According to scalar-relativistic CCSD(T), an isolated neutral Zr–Pt atom pair (collision: head-on, energy: CM frame, electronic state: lowest found) (remark: not checked against measurements; lacks spin-orbit coupling, which matters here) has a minimum interatomic separation R_min in a collision at 1 eV of 1.748 Å, a minimum interatomic separation R_min in a collision at 3 eV of 1.698 Å, a minimum interatomic separation R_min in a collision at 10 eV of 1.582 Å, a minimum interatomic separation R_min in a collision at 30 eV of 1.411 Å and a minimum interatomic separation R_min in a collision at 100 eV of 1.176 Å.

At the scalar-relativistic CCSD(T) level, an isolated neutral Rh–Sb atom pair (collision: head-on, energy: CM frame, electronic state: lowest found) (remark: not checked against measurements) shows a minimum interatomic separation R_min in a collision at 1 eV of 1.890 Å, a minimum interatomic separation R_min in a collision at 3 eV of 1.820 Å, a minimum interatomic separation R_min in a collision at 10 eV of 1.671 Å, a minimum interatomic separation R_min in a collision at 30 eV of 1.477 Å and a minimum interatomic separation R_min in a collision at 100 eV of 1.220 Å.

At the scalar-relativistic CCSD(T) level, an isolated neutral Zr–Ta atom pair (collision: head-on, energy: CM frame, electronic state: lowest found) (remark: not checked against measurements) shows a minimum interatomic separation R_min in a collision at 300 eV of 0.935 Å, a minimum interatomic separation R_min in a collision at 1000 eV of 0.699 Å and a minimum interatomic separation R_min in a collision at 3000 eV of 0.516 Å.

According to scalar-relativistic Hartree-Fock, an isolated pair of neutral Nb and Tc atoms (lowest electronic state found, head-on collision, by centre-of-mass energy) (remark: not checked against measurements) has a minimum interatomic separation R_min in a collision at 3 eV of 1.818 Å, a minimum interatomic separation R_min in a collision at 10 eV of 1.561 Å, a minimum interatomic separation R_min in a collision at 30 eV of 1.348 Å, a minimum interatomic separation R_min in a collision at 100 eV of 1.117 Å, a minimum interatomic separation R_min in a collision at 300 eV of 0.905 Å and a minimum interatomic separation R_min in a collision at 1000 eV of 0.672 Å.

According to scalar-relativistic Hartree-Fock, an isolated neutral Zr–Cs atom pair (collision: head-on, energy: CM frame, electronic state: lowest found) (remark: not checked against measurements) has a minimum interatomic separation R_min in a collision at 1 eV of 2.773 Å, a minimum interatomic separation R_min in a collision at 3 eV of 2.363 Å, a minimum interatomic separation R_min in a collision at 10 eV of 1.980 Å, a minimum interatomic separation R_min in a collision at 30 eV of 1.645 Å, a minimum interatomic separation R_min in a collision at 100 eV of 1.294 Å and a minimum interatomic separation R_min in a collision at 300 eV of 0.988 Å.

According to scalar-relativistic MP2, an isolated pair of neutral Cl and Mo atoms (lowest electronic state found, head-on collision, by centre-of-mass energy) (remark: not checked against measurements) has a minimum interatomic separation R_min in a collision at 1 eV of 1.730 Å, a minimum interatomic separation R_min in a collision at 3 eV of 1.663 Å, a minimum interatomic separation R_min in a collision at 10 eV of 1.509 Å, a minimum interatomic separation R_min in a collision at 30 eV of 1.296 Å, a minimum interatomic separation R_min in a collision at 100 eV of 1.030 Å and a minimum interatomic separation R_min in a collision at 300 eV of 0.796 Å.

According to scalar-relativistic ωB97M-V, an isolated neutral Kr–Xe atom pair (collision: head-on, energy: CM frame, electronic state: lowest found) (remark: the same calculation in r2SCAN missed its lab check on noble gases' repulsion below 80 eV) has a minimum interatomic separation R_min in a collision at 1 eV of 2.830 Å, a minimum interatomic separation R_min in a collision at 3 eV of 2.484 Å, a minimum interatomic separation R_min in a collision at 10 eV of 2.073 Å, a minimum interatomic separation R_min in a collision at 30 eV of 1.673 Å, a minimum interatomic separation R_min in a collision at 100 eV of 1.276 Å and a minimum interatomic separation R_min in a collision at 300 eV of 0.962 Å.

According to scalar-relativistic ωB97M-V, an isolated pair of neutral He and Rb atoms (lowest electronic state found, head-on collision, by centre-of-mass energy) (remark: not checked against measurements) has a minimum interatomic separation R_min in a collision at 1000 eV of 0.2452 Å and a minimum interatomic separation R_min in a collision at 3000 eV of 0.1396 Å.